Computed values

Compound & Symmetry & Case & Theory & Remark & Surface formation energy [J m-2] \\
\hline
Ir$_{2}$Rh & No. 123 & (110) surface plane, 7.6 Å thick & SG4 & doubtful: it includes the strain energy of another functional's geometry & 3.31 \\